DFT results

| Crystal | Symmetry | Case | Theory | Result |
|---|---|---|---|---|
| Li3Ru | Cmcm | - | r2SCAN meta-GGA | volume 16 Å³ per atom |
| FeB-type MnB | Pnma | double counting: fixed, kelvin: 600 | PBEsol+DMFT at 600 K with a fixed double counting | magnetic ions' share of the states at the poorer edge of the gap by DMFT, taken as 0 if there is no gap or a wide band sets it 0.0 % |
| CeRuSn | C2/m | - | r2SCAN meta-GGA | formation energy -0.7 eV per atom |
| Tl4WO5 | I4 | spin-unpolarized | r2SCAN meta-GGA | formation energy -1.4 eV per atom |
| UMo2Ir9 | R-3m | - | r2SCAN meta-GGA | density 19.87 g/cm³; energy above competing phases 55 meV/atom; cohesive energy 7.14 eV/atom; states at Fermi level 0.70 per eV per atom |
| KMn4P3 | P4/mmm | - | r2SCAN+rVV10 | net magnetic moment 0.0 μB per atom |
| Ca2MnSb2 | P4_2/mcm | - | r2SCAN meta-GGA | formation energy -0.9 eV per atom |
| CuMn2F6 | P1 | - | r2SCAN+U | density 4.16 g/cm³ |
| MnPdF6 | R-3 | - | GGA-PBE | theoretical least direct gap 1.00 eV |
| Cs4KF5 | R-3m | - | PBEsol, quasi-harmonic to first order | mean linear thermal expansion at 300 K by PBEsol 41.7 10⁻⁶/K; mean Grüneisen parameter at 300 K by PBEsol 1.94 |
| BaNi(BO3)2 | R-3 | - | r2SCAN+U | volume 12 Å³ per atom |
| Mg3Hf2Ta2S8 | P2/m | - | GGA-PBEsol | volume 17 Å³ per atom |
| Rb5AuBi2 | R-3m | - | r2SCAN+rVV10 | density 5.20 g/cm³; energy above competing phases -19 meV/atom; cohesive energy 2.13 eV/atom |
| LaAl | Pm-3m | - | r2SCAN meta-GGA | bulk modulus 51 GPa |
| Rh4SbTe7 | R3 | - | optB86b-vdW | formation energy -0.4 eV per atom |
| CaAgAl | Pnma | - | r2SCAN meta-GGA | volume 22 Å³ per atom |